Within G0W0@ωB97X-D3(BJ)//ωB97X-D3(BJ), gaseous Nb(iPr)Cl4 (name: tetrachloro(isopropyl)niobium) (remark: not checked against measurements) is found to have a binding energy of occupied level 19 (counted from the highest, with levels of like energy grouped) of 25.0 eV and a binding energy of occupied level 20 (counted from the highest, with levels of like energy grouped) of 25.1 eV.

gaseous IrCl2Br2 (name: dibromodichloroiridium) was studied in G0W0@ωB97X-D3(BJ)//ωB97X-D3(BJ) (remark: not checked against measurements; a ground state's spin is unsure), where its binding energy of occupied level 19 (counted from the highest, with levels of like energy grouped) equals 14.8 eV, its binding energy of occupied level 20 (counted from the highest, with levels of like energy grouped) equals 15.2 eV, its binding energy of occupied level 21 (counted from the highest, with levels of like energy grouped) equals 24.7 eV, its binding energy of occupied level 22 (counted from the highest, with levels of like energy grouped) equals 24.9 eV and its binding energy of occupied level 23 (counted from the highest, with levels of like energy grouped) equals 25.4 eV.

gaseous Zr(NMe2)2(OH) (name: bis(dimethylamido)(hydroxo)zirconium) was studied in G0W0@ωB97X-D3(BJ)//ωB97X-D3(BJ) (remark: not checked against measurements), where its binding energy of occupied level 19 (counted from the highest, with levels of like energy grouped) equals 26.9 eV, its binding energy of occupied level 20 (counted from the highest, with levels of like energy grouped) equals 29.2 eV, its binding energy of occupied level 21 (counted from the highest, with levels of like energy grouped) equals 34.9 eV and its binding energy of occupied level 22 (counted from the highest, with levels of like energy grouped) equals 36.0 eV.

Within G0W0@ωB97X-D3(BJ)//ωB97X-D3(BJ), gaseous CoCp(vtms) (name: (cyclopentadienyl)(vinyltrimethylsilane)cobalt) (remark: not checked against measurements) is found to have a binding energy of occupied level 19 (counted from the highest, with levels of like energy grouped) of 11.1 eV, a binding energy of occupied level 20 (counted from the highest, with levels of like energy grouped) of 11.2 eV, a binding energy of occupied level 21 (counted from the highest, with levels of like energy grouped) of 12.8 eV, a binding energy of occupied level 22 (counted from the highest, with levels of like energy grouped) of 12.8 eV, a binding energy of occupied level 23 (counted from the highest, with levels of like energy grouped) of 13.5 eV and a binding energy of occupied level 24 (counted from the highest, with levels of like energy grouped) of 13.5 eV.

gaseous VPhCl3 (name: trichloro(phenyl)vanadium) was studied in G0W0@ωB97X-D3(BJ)//ωB97X-D3(BJ) (remark: not checked against measurements), where its binding energy of occupied level 19 (counted from the highest, with levels of like energy grouped) equals 17.6 eV, its binding energy of occupied level 20 (counted from the highest, with levels of like energy grouped) equals 19.7 eV, its binding energy of occupied level 21 (counted from the highest, with levels of like energy grouped) equals 20.1 eV, its binding energy of occupied level 22 (counted from the highest, with levels of like energy grouped) equals 23.9 eV, its binding energy of occupied level 23 (counted from the highest, with levels of like energy grouped) equals 24.7 eV and its binding energy of occupied level 24 (counted from the highest, with levels of like energy grouped) equals 26.7 eV.

Within G0W0@ωB97X-D3(BJ)//ωB97X-D3(BJ), gaseous TaCl4(OPh) (name: tetrachloro(phenoxo)tantalum) (remark: not checked against measurements) is found to have a binding energy of occupied level 19 (counted from the highest, with levels of like energy grouped) of 18.2 eV, a binding energy of occupied level 20 (counted from the highest, with levels of like energy grouped) of 20.1 eV, a binding energy of occupied level 21 (counted from the highest, with levels of like energy grouped) of 20.4 eV, a binding energy of occupied level 22 (counted from the highest, with levels of like energy grouped) of 23.6 eV, a binding energy of occupied level 23 (counted from the highest, with levels of like energy grouped) of 24.1 eV and a binding energy of occupied level 24 (counted from the highest, with levels of like energy grouped) of 24.3 eV.

gaseous SiCl3(OPh) (name: trichloro(phenoxy)silane) was studied in G0W0@ωB97X-D3(BJ)//ωB97X-D3(BJ), where its binding energy of occupied level 19 (counted from the highest, with levels of like energy grouped) equals 17.3 eV and its binding energy of occupied level 20 (counted from the highest, with levels of like energy grouped) equals 18.6 eV.